Computed values

Within PBE, neutral antisite hafnium on the tin sublattice (Hf_Sn) (site 1 of 2) in HfSn2GeO8 [#44] (36-atom cell, μi = μi(pure element)) is found to have an E_f of -5.83 eV.
Within PBE+D3, a neutral Na vacancy in NaSr2O6Cl [Fm-3m] (40-atom cell, from the pure elements) (remark: doubtful: it includes the strain energy of another functional's geometry) is found to have an E_f of 3.04 eV.
Within r2SCAN, a neutral oxygen self-interstitial (O_i) in α-BaSnP2O8 (36-atom cell, μi = μi(pure element)) is found to have an E_f of 2.02 eV.
A neutral Cl-on-I antisite (site 2 of 3) in Ag4ClI3 [P3m1] (32-atom cell, from the pure elements) was studied in PBE+D3(BJ) (remark: doubtful: a reported test of magnetic order or of stability may not show what is said of it), where its E_f equals -0.15 eV.
The neutral hydrogen interstitial (H_i) in ordered MoS0.25Se1.75 [#156] (36-atom cell, μi = μi(pure element)) was studied in rVV10, where its E_f equals 1.11 eV.
Neutral antisite germanium on the tin sublattice (Ge_Sn) in SnSi3C2Ge2 [#156] (32-atom cell, μi = μi(pure element)) was studied in PET-OMAD-S (machine-learned potential), where its E_f equals -0.20 eV.
A neutral O interstitial in La2Ti2O7 [Cmc21] (44-atom cell, from the pure elements) was studied in r2SCAN (remark: doubtful: it includes the strain energy of another functional's geometry), where its E_f equals 1.30 eV.
A neutral vacant phosphorus site (Va_P) (next to 3 Al and 1 Ga) in Ga2AlP3 [#156] (24-atom cell, μi = μi(pure element)) was studied in PBE, where its E_f equals 3.85 eV.